Calculated properties

| formula | symmetry | theory | crystallographic density D_x [g/cm³] | decomposition energy (negative if stable) [meV atom⁻¹] | cohesive energy E_c [eV per atom] |
|---|---|---|---|---|---|
| CrSeBr | Pmmn, No. 59 | r²SCAN+rVV10 | 4.94 | 9 | 3.59 |